First-principles data

Formula & System & Theory & Remark & Result \\
\hline
dissociation step N$_{2}$H$_{4}$(ad) → 2 NH$_{2}$(ad) on Ru(10$\bar{1}$5) initially covered with 1.8 × 10¹⁴ acac per cm² & 1.69 nm² cell, acac: acetylacetonate & harmonic transition-state theory on RPBE//rev-vdW-DF2 & - & log10 of the rate constant of the forward reaction in s⁻¹ at 200 °C 10.1; log10 of the rate constant of the forward reaction in s⁻¹ at 300 °C 10.7; log10 of the rate constant of the forward reaction in s⁻¹ at 400 °C 11.1; log10 of the reverse rate constant in s⁻¹ at 300 °C, per site at unit coverages -6.0 \\
H$_{2}$(ad) → 2 H(ad) on the Me-amd-precovered Ir(111) surface, 2.5 Me-amd per nm² & 1.61 nm² cell, Me-amd: N,N'-dimethylacetamidinate & harmonic transition-state theory on optB88-vdW//rev-vdW-DF2 & the same calculation in rev-vdW-DF2 missed its lab check on clean surfaces' barriers; the saddle is mainly another motion than the bond's breaking & log10 of the rate constant of the forward reaction in s⁻¹ at 200 °C 9.6; log10 of the rate constant of the forward reaction in s⁻¹ at 300 °C 10.1; log10 of the rate constant of the forward reaction in s⁻¹ at 400 °C 10.4; log10 of the reverse rate constant in s⁻¹ at 300 °C, per site at unit coverages 5.2; log10 of the reactive sticking probability at 300 °C, assuming no blocking by the layer -2.2 \\